BEEF-vdW predicts that InAu2Sb (space group Pmma) has a volume of 24.8 A^3/atom.
MACE-MPA-0 (machine-learned potential) predicts that Nb12Al13Co (space group P1) (middle pair) has an E_int of the pair (< 0 for attraction) of -0.069 eV.